Within RPBE//rev-vdW-DF2, the reaction CoI* → Co* + I* on Co/Si-terminated CoSi(100) (remark: this method puts whole depositions too far uphill) is found to have a reaction energy with each species adsorbed separately of 0.72 eV.
Within ωB97M-V//ωB97X-D3(BJ), the gas-phase dissociative electron attachment e⁻ + Nb(NtBu)Br2 → Nb(NtBu)Br⁻ + Br (remark: not checked against measurements) is found to have a thermodynamic threshold energy at 0 K of 2.75 eV.
Within optB88-vdW//rev-vdW-DF2, the N(CH3)2 adsorbate layer on the Si termination of TiSi(210) (axis convention b < c < a) (in-plane cell area 0.97 nm²) (remark: not checked against measurements; the surface itself rearranges; a forced packing, past saturation) is found to have a mean energy of formation per adspecies at a surface density of 7.2 nm⁻², relative to CH4(g), NH3(g) and H2(g) of 2.21 eV.
dissociation of adsorbed SiF2 into SiF* and F* on Si-terminated NiSi2(111) was studied in harmonic transition-state theory on optB88-vdW//rev-vdW-DF2 (remark: the same calculation in rev-vdW-DF2 missed its lab check on barriers), where its log₁₀ of the forward rate constant kf (s⁻¹) at 200 °C equals 5.6, its log₁₀ of the forward rate constant kf (s⁻¹) at 300 °C equals 6.8, its log₁₀ of the forward rate constant kf (s⁻¹) at 400 °C equals 7.6, its log10 of the reverse rate constant in s⁻¹ at 300 °C, per site at unit coverages equals 6.3 and its log10 of the reactive sticking probability at 300 °C equals 0.0.
the gas-phase dissociative ionization e⁻ + Si(nPr)(OMe) → Si(OMe) + nPr⁺ (rearranged) + 2 e⁻ was studied in ωB97M-V//ωB97X-D3(BJ) (remark: not checked against measurements), where its thermodynamic threshold energy at 0 K equals 10.12 eV.
the dipolar dissociation (DD) channel e⁻ + TaCl2(NH2) → Cl⁻ + [TaCl(NH2)]⁺ + e⁻ (gas phase) was studied in r2SCAN-D4//ωB97X-D3(BJ) (remark: not checked against measurements; a ground state's spin is unsure), where its thermodynamic threshold energy at 0 K equals 8.49 eV.
Within PBE0-D3(BJ), gaseous AuCl(OH2) is found to have a d(Au-Cl), centre to ligand of 2.207 Å, a d(Au-O), centre to ligand of 2.131 Å, an IAO atomic charge at the Au center of 0.36 e and a q(Au) of the central atom from Bader analysis of 0.32 e.
Within PBE0-D3(BJ), the gas-phase reaction BCpCl2 → BCl2 + Cp (remark: not checked against measurements) is found to have a BDE at 298 K of 346.9 kJ/mol and a ΔS(298 K, 1 bar) for the reaction of 184 J/(mol K).